Simulation summary

second intermediate in the aqueous cleavage of the Si-O bond of Si(CH3)(OH)2-OSiH3 (a cluster model of a low-k organosilicate) by water, 2 further explicit waters, in pure water, associative path; at this point: adduct
functional: ωB97M-V/SMD//B3LYP-D4
Wiberg bond index (WBI) for the Si-O bond to the departing group: 0.60
central Si atomic charge (IAO): 1.79 e
q_IAO(leaving O): -1.03 e

second transition state in the aqueous cleavage of the Si-O bond of SiF-O at a corner of the cube Si8O12, whose other corners bear H (a cluster model of SiO2) by water (helped by H3PO4), 3 further explicit waters, etchant at 1 mol/L, associative path; at this point: Si-O breaks and 2 H transfers
functional: ωB97M-V/SMD//B3LYP-D4
Wiberg bond index (WBI) for the Si-O bond to the departing group: 0.39
central Si atomic charge (IAO): 1.93 e
q_IAO(leaving O): -0.90 e

TS1 for Si–O bond cleavage in Si(OSiH3)3-OSiH3 (SiO2 cluster model) by aqueous H2PO4⁻, 3 further explicit waters, etchant at 1 mol/L, associative path; at this point: Si-O forms
functional: ωB97M-V/SMD//B3LYP-D4
Wiberg bond index (WBI) for the Si-O bond to the departing group: 0.61
central Si atomic charge (IAO): 1.88 e
q_IAO(leaving O): -1.00 e
Wiberg bond order of the Si–O bond being formed: 0.21

the first transition state in the aqueous cleavage of the Si-O bond of Si(OH)3-OSi(OH)3 (a cluster model of SiO2) by HF, 6 further explicit waters, etchant at 1 mol/L, associative path; at this point: Si-F forms
functional: ωB97M-V/SMD//B3LYP-D4
Wiberg bond index (WBI) for the Si-O bond to the departing group: 0.71
central Si atomic charge (IAO): 1.92 e
q_IAO(leaving O): -1.02 e
Wiberg bond order of the Si–F bond being formed: 0.21

TS1 for Si–O cleavage by HF in the SiO2 cluster model Si(OH)2F-OSi(OH)3 in aqueous solution, 1 further explicit water, etchant at 1 mol/L, associative path; at this point: Si-F forms and H transfer
functional: ωB97M-V/SMD//B3LYP-D4
Wiberg bond index (WBI) for the Si-O bond to the departing group: 0.67
central Si atomic charge (IAO): 1.97 e
q_IAO(leaving O): -1.02 e
Wiberg bond order of the Si–F bond being formed: 0.24

second intermediate in the aqueous cleavage of the Si-O bond of SiF3-OTi(OH)3 (a cluster model of a silicate of Ti) by water (helped by H3PO4), 3 further explicit waters, etchant at 1 mol/L, associative path; at this point: adduct
functional: ωB97M-V/SMD//B3LYP-D4
Wiberg bond index (WBI) for the Si-O bond to the departing group: 0.67
central Si atomic charge (IAO): 2.00 e
q_IAO(leaving O): -0.80 e

TS2 structure for aqueous-phase Si–O scission of SiF3-OSi(OH)3 (a molecular model of SiO2) by the OH⁻ anion, 1 further explicit water, etchant at 1 mol/L, associative path; at this point: Si-O forms
functional: ωB97M-V/SMD//B3LYP-D4
Wiberg bond index (WBI) for the Si-O bond to the departing group: 0.64
central Si atomic charge (IAO): 1.98 e
q_IAO(leaving O): -1.04 e
Wiberg bond order of the Si–O bond being formed: 0.07

first intermediate in the aqueous cleavage of the Si-O bond of Si(OSi(OH)3)2(OH)-OSi(OH)3 (a cluster model of SiO2) by H3PO4, 3 further explicit waters, etchant at 1 mol/L, associative path; at this point: adduct
functional: ωB97M-V/SMD//B3LYP-D4
Wiberg bond index (WBI) for the Si-O bond to the departing group: 0.64
central Si atomic charge (IAO): 1.88 e
q_IAO(leaving O): -1.02 e

first transition state in the aqueous cleavage of the Si-O bond of Si(CH3)2-O in the ring Si(CH3)2O(SiH2O) (a cluster model of a low-k organosilicate) by HF2⁻, 3 further explicit waters, etchant at 1 mol/L, associative path; at this point: Si-F forms and H transfer
functional: ωB97M-V/SMD//B3LYP-D4
Wiberg bond index (WBI) for the Si-O bond to the departing group: 0.66
central Si atomic charge (IAO): 1.68 e
q_IAO(leaving O): -1.00 e
Wiberg bond order of the Si–F bond being formed: 0.10

the first transition state in the aqueous cleavage of the Si-O bond of Si(CH3)(OH)2-OSi(OH)3 (a cluster model of a low-k organosilicate) by H2PO4⁻, 3 further explicit waters, etchant at 1 mol/L, associative path; at this point: Si-O forms
functional: ωB97M-V/SMD//B3LYP-D4
Wiberg bond index (WBI) for the Si-O bond to the departing group: 0.69
central Si atomic charge (IAO): 1.80 e
q_IAO(leaving O): -1.02 e
Wiberg bond order of the Si–O bond being formed: 0.25

seventh transition state in the aqueous cleavage of the Si-O bond of Si(NH2)2(OH)-OSiH3 (a cluster model of silicon oxynitride) by H3PO4 with H3O⁺, 3 further explicit waters, etchant at 1 mol/L, its parts already together, associative path; at this point: H transfer
functional: ωB97M-V/SMD//B3LYP-D4
Wiberg bond index (WBI) for the Si-O bond to the departing group: 0.47
central Si atomic charge (IAO): 1.80 e
q_IAO(leaving O): -0.91 e

intermediate in the aqueous cleavage of the Si-O bond of Si(CH2Cl)(CH3)2-OSiH3 (a cluster model of a silylated oxide or low-k film) by HF, 3 further explicit waters, etchant at 1 mol/L, associative path; at this point: adduct
functional: ωB97M-V/SMD//B3LYP-D4
Wiberg bond index (WBI) for the Si-O bond to the departing group: 0.51
central Si atomic charge (IAO): 1.54 e
q_IAO(leaving O): -1.01 e
Wiberg bond order (WBO) of the new silicon–fluorine bond: 0.30

the second transition state in the aqueous cleavage of the Si-O bond of Si(OH)3-OSi(NH2)3 (a cluster model of silicon oxynitride) by HF2⁻, 3 further explicit waters, etchant at 1 mol/L, associative path; at this point: Si-O breaks
functional: ωB97M-V/SMD//B3LYP-D4
Wiberg bond index (WBI) for the Si-O bond to the departing group: 0.21
central Si atomic charge (IAO): 1.93 e
q_IAO(leaving O): -1.05 e

third intermediate in the aqueous cleavage of the Si-O bond of Si(OSiH3)2F-OSiH3 (a cluster model of SiO2) by water (helped by F⁻), 3 further explicit waters, etchant at 1 mol/L, associative path; at this point: adduct
functional: ωB97M-V/SMD//B3LYP-D4
Wiberg bond index (WBI) for the Si-O bond to the departing group: 0.69
central Si atomic charge (IAO): 1.91 e
q_IAO(leaving O): -1.02 e

third transition state in the aqueous cleavage of the Si-O bond of Si(NH2)(OH)2-OSiH3 (a cluster model of silicon oxynitride) by HO2⁻ (keeping its O-O bond), 3 further explicit waters, etchant at 1 mol/L, associative path; at this point: Si-O forms
functional: ωB97M-V/SMD//B3LYP-D4
Wiberg bond index (WBI) for the Si-O bond to the departing group: 0.62
central Si atomic charge (IAO): 1.82 e
q_IAO(leaving O): -1.04 e
Wiberg bond order of the Si–O bond being formed: 0.13

second intermediate state on the reaction path for Si–O bond rupture by H3PO4 in water-solvated Si(OH)3-OSi(OH)2F (cluster model for SiO2), 3 further explicit waters, etchant at 1 mol/L, associative path; at this point: adduct
functional: ωB97M-V/SMD//B3LYP-D4
Wiberg bond index (WBI) for the Si-O bond to the departing group: 0.64
central Si atomic charge (IAO): 1.89 e
q_IAO(leaving O): -1.02 e